Q: What does DFT (r2SCAN) give for Y8NiZn2 [C2/m]?
A: The relative change in magnetic moment per unit volumetric strain, (dM/M)/(dV/V) is 1.24 and the bulk modulus of elasticity is 51.1 GPa.

Task: estimate the r2SCAN+rVV10 result for CaRhSb2 [R3m].
Answer: average Bader charge of Ca 1.37 e, average Bader charge of Rh -0.70 e and average Bader charge of Sb -0.34 e

Task: estimate the r2SCAN+rVV10 result for K2PbCdI6 [R3].
Answer: principal EFG component Vzz at the Pb site 1.98 ×10²¹ V/m², asymmetry parameter of the electric field gradient at Pb 0.00, principal EFG component Vzz at the Cd site 0.57 ×10²¹ V/m² and asymmetry parameter of the electric field gradient at Cd 0.00

Task: estimate the r2SCAN+U result for Zn2CoO4 [P4122].
Answer: E_form -1.37 eV per atom